Task: estimate the hybrid DFT (HSE06) result for Al on Hf's site next to interstitial F in monoclinic HfO2 [P21/c] (charge -1, spin 1/2, about C1 symmetry, nucleus: Hf with 8 O at 2.04 to 2.33 Å, 2.22 Å from the atom with the most spin) (remark: this charge is never the stable one; the isotropic part lacks core polarization).
Answer: ¹⁷⁷Hf HFC principal value Aii (lowest in magnitude) -20.9 MHz, intermediate-magnitude principal value of the ¹⁷⁷Hf hyperfine tensor -21.7 MHz and ¹⁷⁷Hf A-tensor eigenvalue of largest magnitude -23.0 MHz